Computed values

crystal	symmetry	system	theory	length of lattice vector a [Å]	unit cell dimension c [Å]	crystal density [g/cc]	average nearest-neighbor distance [Å]	shortest In–X distance (X in the first shell) [Å]	distance from indium to the furthest atom in its first coordination sphere [Å]
La2ScIn9	P-3m1	+1% biaxial strain in the (0001) plane	PBEsol	6.617	7.953	7.466	3.198	3.164	3.401